Calculated properties

Crystal, Space group, System, Functional, Remark, Result
amorphous InGaZnO4 (cooled at 3 K/ps), -, "O atom (neighbours Zn at 1.92 Å (which has 4 O), Zn at 1.96 Å (4 O), In at 2.27 Å (5 O), In at 2.27 Å (6 O); 2.49 Å from the defect) at an O vacancy (charge +2; the missing O was bonded to 2 In and 1 Zn; nearest metals In at 2.2 Å, Zn at 2.5 Å, Ga at 2.9 Å, In at 3.4 Å and Zn at 3.5 Å)", HSE06 ΔSCF on r2SCAN geometries, "not checked against measurements; a learned potential made the glass; without the cell's charged background, about 0.2 eV higher per unit of positive charge", O 1s XPS binding energy shift vs. the mean over O atoms in the defect-free film 0.38 eV
alpha-Al2O3, R-3c, "Hg on Al's site, charge -1, atom: O with 3 Al at 1.80 to 1.91 Å, 1 Hg at 2.08 Å and 1 O at 2.32 Å, 2.1 Å from the defect", r2SCAN ΔSCF, such values missed their lab check, O 1s binding energy shift with respect to the pristine bulk -0.83 eV; initial-state O 1s binding-energy shift with respect to the pristine crystal -0.48 eV; final-state relaxation contribution to the O 1s BE shift from the perfect-lattice value -0.35 eV
H-terminated Si(100)-(2×1) (one H per dimer atom), -, "O atom (in O2S; bonded to S, and to Si of the surface) of reacted SO2 (inserted into a surface Si-Si bond), coverage = 0.85/nm2", r2SCAN ΔSCF on r2SCAN+rVV10 geometries, not checked against measurements; other products may be lower, "O 1s XPS chemical shift referenced to the O atom bonded to S in the free SO₂ molecule -3.54 eV; O 1s binding-energy shift excluding final-state relaxation, relative to O bound to S in gaseous SO₂ -0.77 eV; core-hole screening part of the O 1s CLS relative to O bonded to S in an isolated SO₂ molecule -2.77 eV"
quartz (O₂Si), "P3₂21, #154", "defect pair of a Zr dopant on a Si site and H in an interstitial position, charge -1, atom: O with 1 Si at 1.63 Å and 1 Zr at 2.00 Å, 2.0 Å from the defect", r2SCAN ΔSCF, such values missed their lab check, O 1s binding energy shift with respect to the pristine bulk -3.15 eV; initial-state O 1s binding-energy shift with respect to the pristine crystal -2.24 eV; final-state relaxation contribution to the O 1s BE shift from the perfect-lattice value -0.91 eV
amorphous In-Ga-O with In:Ga = 2:1, -, "O atom (neighbours Ga at 1.89 Å (which has 4 O), Ga at 1.93 Å (4 O), In at 2.17 Å (5 O), In at 2.56 Å (5 O); 1.69 Å from the defect) at an O vacancy (charge +2; the missing O was bonded to 3 In and 1 Ga; nearest metals In at 2.1 Å, Ga at 2.1 Å, In at 2.4 Å, In at 2.7 Å and Ga at 3.1 Å)", HSE06 ΔSCF on r2SCAN geometries, "not checked against measurements; a learned potential made the glass; without the cell's charged background, about 0.2 eV higher per unit of positive charge", O 1s XPS binding energy shift vs. the mean over O atoms in the defect-free film 1.31 eV
amorphous Al2O3 on bixbyite In2O3(001), -, O atom (bonded to 2 Al at 1.77 to 1.79 Å and 2 In at 2.23 to 2.46 Å; 4.4 Å from the defect's centre; at the interface) at an O vacancy (charge +2; 1.2 Å into the amorphous Al2O3 from the interface) in a stack, r2SCAN ΔSCF on HSE06 geometries, atoms' shifts narrowly missed their lab check; one small model of the interface; not converged with the cell's size, O 1s core-level shift relative to the same atom in the defect-free structure 1.75 eV
rutile O₂Sn, -, "defect pair of a Zn dopant on a Sn site and H in an interstitial position, charge -1, atom: O with 2 Sn at 2.00 to 2.01 Å and 1 Zn at 2.14 Å, 2.1 Å from the defect", r2SCAN ΔSCF, such values missed their lab check, O 1s binding energy shift with respect to the pristine bulk -1.22 eV; initial-state O 1s binding-energy shift with respect to the pristine crystal -1.19 eV; final-state relaxation contribution to the O 1s BE shift from the perfect-lattice value -0.03 eV
amorphous InGa₃Zn₂O₈ with an amorphous HfO₂ overlayer, -, O atom (bonded to 3 Hf at 2.02 to 2.29 Å; 2.1 Å from the defect's centre; 5.6 Å into the amorphous HfO2 from the interface) at an O vacancy (charge +2; 5.8 Å into the amorphous HfO2 from the interface) in a stack, HSE06 ΔSCF, atoms' shifts narrowly missed their lab check; one small model of the interface, O 1s core-level shift relative to the same atom in the defect-free structure 0.60 eV
structural model 2 of SiO₂ on (111)-oriented Si, -, O atom (bonded to 1 H at 0.96 Å and 1 Si at 1.65 Å with an angle of 116°; 0.7 Å into the amorphous SiO2 from the interface) in a stack, PBEsol ΔSCF on HSE06 geometries, atoms' shifts narrowly missed their lab check; one small model of the interface, "O 1s core-electron binding energy shift (ΔCEBE), with the a-SiO₂ interior average set to zero -1.12 eV; initial-state ΔBE(O 1s) vs. mean line in the a-SiO₂ interior -0.31 eV; final-state part of the O 1s CLS (vs. a-SiO₂ interior mean) -0.81 eV"
monoclinic O₂Zr, -, "O vacancy, charge +2, on the O site with 3 Zr at 2.05 to 2.16 Å, atom: O with 4 Zr at 2.10 to 2.39 Å, 2.2 Å from the defect", r2SCAN ΔSCF, such values missed their lab check, O 1s binding energy shift with respect to the corresponding site in the pristine bulk 0.77 eV; O 1s core-level shift with respect to the site-averaged pristine bulk value 1.00 eV; O 1s initial-state CLS vs. the equivalent site in defect-free bulk 0.82 eV; final-state term of the O 1s CLS (referenced to the equivalent site in the defect-free bulk) -0.05 eV
amorphous In₂O₃, -, "O atom (neighbours In at 2.08 Å (which has 6 O), In at 2.15 Å (5 O), In at 2.16 Å (5 O), In at 2.26 Å (6 O)), non-defective cell, melt-quench realization 1", HSE06 ΔSCF on r2SCAN geometries, not checked against measurements; a learned potential made the glass, O 1s XPS binding energy shift vs. the mean over O atoms in the defect-free film -0.07 eV
pristine RuAl (110) facet, -, "O atom (bonded to C, and to Al of the surface; accepting an H bond from O) of intact adsorbed acetylacetone (enol), coverage = 1.00/nm2", RPBE ΔSCF on r2SCAN+rVV10 geometries, not checked against measurements, "core-level O 1s binding-energy shift (relative to O bonded to C in gaseous Hacac, after adding the adsorbate-free surface's work function) -1.62 eV"
"bare NiSi(010), in the setting Pnma, whose b is the shortest axis", -, "O atom (bonded to C, and to Si of the surface) of intact adsorbed HCOOH, coverage 0.89 per nm²", r2SCAN ΔSCF on r2SCAN+rVV10 geometries, "not checked against measurements; the thin slab distorts; the surface is metastable, as it has a lower form", "O 1s binding energy plus the adsorbate-free surface's work function minus the 1s binding energy of O bonded to C in gaseous HCOOH -2.48 eV; initial-state contribution to the oxygen 1s chemical shift from oxygen bonded to carbon in HCOOH vapour, corrected by adding the adsorbate-free substrate's work function 0.96 eV; screening term in ΔEB(O 1s) relative to C-bound O in HCOOH(g), with the adsorbate-free work function φ added to the Fermi-referenced EB -3.44 eV"
cubic Y2O3, Ia-3, "interstitial H next to interstitial O, charge -1, atom: O with 1 H at 1.01 Å, 4 Y at 2.30 to 2.43 Å and 6 O at 2.44 to 2.68 Å, part of the defect", PBEsol ΔSCF on r2SCAN geometries, such values missed their lab check, O 1s binding energy shift with respect to the pristine bulk 0.54 eV
Ir(111) with one fcc-bound O atom per four top-layer Ir atoms (2×2 periodicity), -, "O atom (bonded to H and C, and to Ir of the surface; donating an H bond to O) of intact adsorbed acetylacetone (enol), coverage = 0.98/nm2", RPBE ΔSCF on r2SCAN+rVV10 geometries, not checked against measurements; a bond of the surface opens, "core-level O 1s binding-energy shift (relative to O bonded to H and C in gaseous Hacac, after adding the adsorbate-free surface's work function) -1.59 eV"
beta-Ga₂O₃, -, "defect pair of a Sn dopant on a Ga site and an O vacancy, charge +1, on the O site with 3 Ga at 1.84 to 1.94 Å and the Ga site with 4 O at 1.84 to 1.87 Å, atom: O with 2 Ga at 1.84 to 1.94 Å and 1 Sn at 2.05 Å, 2.0 Å from the defect", HSE06 ΔSCF on r2SCAN geometries, such values missed their lab check, O 1s binding energy shift with respect to the corresponding site in the pristine bulk -0.08 eV; O 1s core-level shift with respect to the site-averaged pristine bulk value 0.05 eV